Task: estimate the SCAN result for orthorhombic HfBi$_{3}$ in Cmcm, no. 63.
Answer: electronic density of states near the Fermi level (within about 0.4 eV) 0.532 states/eV per atom

Q: What does LDA (VWN) give for Cl on the B site (6-fold site) in hexagonal Ru$_{2}$B$_{3}$ in P6$_{3}$/mmc, no. 194 (1 in 24)?
A: The electronic density of states near the Fermi level (within about 0.4 eV) is 0.369 states/eV per atom.

Task: estimate the r2SCAN result for a neutral Ga interstitial in hexagonal Ba$_{3}$CaGa$_{3}$ in P6$_{3}$/mmc, no. 194 (42-atom cell).
Answer: electronic density of states near the Fermi level (within about 0.4 eV) 0.552 states/eV per atom

Task: estimate the GFN1-xTB (tight binding) result for a neutral Si vacancy (next to 2 C) in GeSiC in Cm (36-atom cell).
Answer: electronic density of states near the Fermi level (within about 0.4 eV) 0.187 states/eV per atom

Task: estimate the MS-PBEl result for orthorhombic Zr$_{3}$S in Cmcm, no. 63.
Answer: electronic density of states near the Fermi level (within about 0.4 eV) 0.687 states/eV per atom

Q: What does r2SCAN give for neutral B in an interstitial position in tetragonal TiCuAl$_{6}$ in P4/mmm, no. 123 (32-atom cell)?
A: The electronic density of states near the Fermi level (within about 0.4 eV) is 0.460 states/eV per atom.

Task: estimate the WC result for tetragonal FeAu$_{4}$Zn$_{3}$ in P4/mmm, no. 123.
Answer: electronic density of states near the Fermi level (within about 0.4 eV) 0.453 states/eV per atom, electron spin polarization in an energy window around E$_{F}$ -40.56 % and largest local spin magnetic moment μ$_{spin}$ 2.990 Bohr magnetons

Q: What does r²SCAN+rVV10 give for NaCl-type indium phosphide?
A: The electronic density of states near the Fermi level (within about 0.4 eV) is 0.454 states/eV per atom.